Computed values

## monoclinic ZrW$_2$MoN$_4$ [P2/m]
GGA-PBEsol results
remark: doubtful: the k-mesh, or the interpolation on it, may be too coarse
average DOS within approximately ±0.2 eV of the Fermi level: 0.412 states/eV per atom